{"compound": "amorphous In-Ga oxide (In:Ga = 1:2)", "system": "Ga atom (bonded to 4 O; 2.57 Å from the defect) at an O vacancy holding two H (charge 0; as two H on metals; the missing O was bonded to 3 Ga; nearest metals Ga at 1.9 Å, Ga at 2.3 Å, Ga at 2.4 Å, Ga at 2.9 Å and Ga at 3.0 Å)", "method": "HSE06 on r²SCAN geometries", "remark": "such values missed their lab check; a learned potential made the glass", "⁷¹Ga quadrupolar coupling constant C_Q [MHz]": -18.2}
{"compound": "amorphous Ga-Zn oxide (Ga:Zn = 5:1)", "system": "Ga atom (bonded to 4 O and 1 H; to 4 O without the defect; 1.78 Å from the defect) at an O vacancy holding two H (charge 0; as two H on metals; the missing O was bonded to 3 Ga; nearest metals Ga at 1.7 Å, Ga at 1.9 Å, Ga at 2.0 Å, Ga at 3.2 Å and Zn at 3.2 Å)", "method": "LAK on r²SCAN geometries", "remark": "such values missed their lab check; a learned potential made the glass; includes a lasting rearrangement of the glass", "⁷¹Ga quadrupolar coupling constant C_Q [MHz]": 18.6}